Q: What does r2SCAN with semicore states give for an O atom (bonded to 1 In, 1 Ga and 1 Zn at 1.83 to 2.30 Å) in amorphous InGaZnO4 with a low mass density of 5.24 g cm⁻³ (defect-free, melt-quenched sample 5) (remark: such values missed their lab check; a learned potential made the glass)?
A: The C_Q (e²qQ/h) of ¹⁷O is 4.46 MHz.

Q: What does r2SCAN+rVV10 give for BF3 on the fully Si–H terminated Si(110) surface (coverage 0.80 × 10¹⁴ cm⁻², molecular state)?
A: The q_ads (Bader, net) is -0.04 e and the adsorption-induced vacuum level shift is 0.06 eV.

Q: What does DD-PBE0 on HSE06 geometries give for La substituting for Zr in m-ZrO2 (charge +1, spin 1, about C1 symmetry, nucleus: Zr with 7 O at 2.01 to 2.35 Å, 2.13 Å from the atom with the most spin) (remark: a lower, rearranged state exists)?
A: The e²qQ/h (⁹¹Zr) is -43.4 MHz and the Voronoi spin population of the atom is -0.014 electrons.

Q: What does LAK + defect scattering theory give for B substituting for Rh in an off-center position in RhSi in #62 (remark: not checked against measurements; only the initial slope, as a whole at.% may add far less)?
A: The Tr(Δρ0)/(3c) (c → 0) is 166 μΩ cm per at.%.